With LAK on r2SCAN geometries, we obtain for an In atom (bonded to 5 O and 1 H; to 6 O without the defect; 1.91 Å from the defect) at an O vacancy holding one H (charge -1; as H on metal; the missing O was bonded to 1 In, 1 Ga and 1 Zn; nearest metals Zn at 2.0 Å, In at 2.1 Å, Ga at 2.2 Å, Ga at 2.6 Å and Ga at 2.9 Å) in InGaZnO4 with an amorphous structure (remark: such values missed their lab check, which had only other elements; a learned potential made the glass; it may ionize in a larger cell; metals trap two of the electrons, and in HSE06 such forms are almost never as stable as charge +1) a quadrupole coupling C_Q of ¹¹⁵In of 271 MHz.